Computed values

solid Co(cod)(C5H5), 4 formula units per primitive cell of the P21/c molecular crystal by rev-vdW-DF2 -> d_avg(Co–C) 2.048 Å, min. intermol. C-H dist. 2.60 Å, minimum intermolecular H–H distance 2.19 Å, minimum intermolecular C–C distance 3.47 Å, min. intermol. Co-C dist. 4.19 Å